When Se on the Te site (site 5 of 7) in Bi2Sb4S2Te7 (space group P3m1, #156) (on 1 of 21 sublattice sites) is calculated with rVV10, the calculated energy gap between occupied and unoccupied states is 0.151 eV.

We ran DFT-HSE06 on Au3In3S3Te2Se (space group Cm, #8) (remark: doubtful: this method may have relaxed the cell to another structure than the given one) and found that its ΔEf is -0.27 eV atom⁻¹.

We ran r²SCAN+rVV10 on La2MnNiO6 (space group P21/c) and found that its maximum spin magnetic moment on a single atom is 2.760 μ_B. In experiments on La2MnNiO6 (double perovskite), the ordered moment is 3 μB (ceramic, for Mn, neutron diffraction).

We ran DFT-r2SCAN on copper platinum antimonide (CuPtSb) (space group Cmce, #64) and found that its lattice parameter a is 5.394 Å, its unit cell dimension b is 12.03 Å, its unit-cell edge length c is 6.511 Å, its mass per unit volume is 11.96 g/cm^3, its average nearest-neighbour interatomic distance is 2.641 Å and its closest atom–atom distance is 2.619 Å.

When a neutral Nb vacancy (3-fold site) in niobium vanadium tungsten carbide (Nb2VWC3) (space group R3m, #160) (28-site supercell, all Δμ = 0 relative to the elemental phases) is calculated with DFT-PBEsol, the formation energy is 3.52 eV.

When a neutral Ac self-interstitial in AcMnOTe2 (space group C2/m, #12) (30-site supercell, all Δμ = 0 relative to the elemental phases) is calculated with DFT-r2SCAN (remark: not the ground state), the formation energy is 0.01 eV.

When Cr substituting for W (next to 6 Te) in W2Mo2STe7 (space group P3m1) (1 in 6) is calculated with rVV10, the substitutional energy is 0.04 eV.

We ran r²SCAN+rVV10 on ordered Cd0.25Hg0.75S (space group Pm-3m, #221) and found that its calculated VBM–CBM gap is 0.00 eV.

We ran PET-OMat-S (machine-learned potential) on an isolated sheet of ordered In0.5Al0.125Ga0.375S0.75Se0.25 and found that its ΔEf is -0.61 eV atom⁻¹.

We ran DFT-HSE06 on HfGeN2O (space group Cc) and found that its calculated VBM–CBM gap is 4.82 eV.

We ran DFT-r2SCAN on ordered GaP0.25As0.5Sb0.25 (space group I-4, #82) and found that its CBM effective mass is 0.06 m0.

We ran r²SCAN+rVV10 on Ni on the In site in wolframite-type InVO4 (on 1 of 4 sublattice sites) and found that its substitutional energy is 3.13 eV.

We ran HISS on neutral Kr in an interstitial position in Ba-Ga compound Ba3Ga2 (space group P4/mbm, #127) (30-site supercell) and found that its density of states within about 0.4 eV of the Fermi energy is 0.819 states/eV per atom.

We ran r²SCAN+D4 on a neutral C vacancy (site 6 of 6) in C6NH6Br3 (space group P21/m, #11) (32-site supercell, all Δμ = 0 relative to the elemental phases) (remark: doubtful: it includes the strain energy of another functional's geometry) and found that its formation energy is 4.08 eV.

When a (1 1 0)-oriented surface of Fe-Pt-Al compound Fe2PtAl3 (space group P4/mmm, #123) (d_slab = 8.2 Å) is calculated with DFT-PBEsol, the specific surface energy is 2.02 J m⁻².

When a (110) film of MgZrAg (about 12 Å thick (on the ordered crystal's own axes), with Cu for the outermost Ag) is calculated with DFT-PBEsol, the work function Φ is 3.96 eV.